DFT results

At the WC level, PtFeSi2 (P4/mmm, tetragonal) shows a net magnetization of 0.35 μB/atom.